DFT results

DFT (LDA) run on ZrS2Br2 (P-1), sheet, 4 layers (remark: doubtful: the cell may not be fully relaxed) finished: valence band maximum below the vacuum level = 6.18 eV
r2SCAN+SOC run on monoclinic FrCuAs(110) surface (C2/m), 11.9 Å slab finished: valence band maximum below the vacuum level = 3.80 eV
HISS+SOC run on tetragonal LaVO4(001) surface (I4_1/a), 5.9 Å slab finished: valence band maximum below the vacuum level = 8.49 eV
r2SCAN+D3(BJ) run on BaCa3Ge2 (Pmc21), (010) surface, 9.0 Å film finished: valence band maximum below the vacuum level = 2.74 eV
HLE16 run on Cd2HgTe3, (100) film, about 14 Å thick ({11-20} on the underlying hexagonal axes), with S for the outermost Te finished: valence band maximum below the vacuum level = 6.92 eV
DFT (PBEsol) run on trigonal RaCd2As2(11-20) surface (P-3m1), 4.5 Å slab finished: valence band maximum below the vacuum level = 3.91 eV
DFT (r2SCAN) run on monoclinic Hg2Zn2S3Se(010) surface (Cm), 6.0 Å slab finished: valence band maximum below the vacuum level = 6.11 eV
hybrid DFT (HSE06) run on monoclinic BeHg4Te5(010) surface (Cm), 8.9 Å slab finished: valence band maximum below the vacuum level = 5.41 eV
DFT (PBEsol) run on orthorhombic BiAsS3(001) surface (Pnma), 6.5 Å slab finished: valence band maximum below the vacuum level = 5.53 eV
DFT (r2SCAN) run on orthorhombic Ba2Si(001) surface (Pnma), 10.0 Å slab finished: valence band maximum below the vacuum level = 2.01 eV
HSE06@PBE run on Al2GaB3N6 (P31m), (10-10) surface, 12.8 Å film finished: valence band maximum below the vacuum level = 5.83 eV
WC run on chalcopyrite AgInSe2(110) surface, 8.6 Å slab finished: valence band maximum below the vacuum level = 5.68 eV
HSE06+D3 run on hexagonal In2SeS (P6_3mc), free-standing 2D crystal, thickness of 4 layers finished: valence band maximum below the vacuum level = 6.07 eV
DFT (r2SCAN) run on monoclinic SrLa2SnO6(001) surface (P2_1/c), 12.0 Å slab finished: valence band maximum below the vacuum level = 5.15 eV
hybrid DFT (HSE06) run on scheelite-type ScVO4(001) surface (I4_1/a), 13.2 Å slab finished: valence band maximum below the vacuum level = 8.92 eV
DFT (r2SCAN) run on trigonal CsMnInCl6(11-20) surface (P312), 6.5 Å slab finished: valence band maximum below the vacuum level = 6.66 eV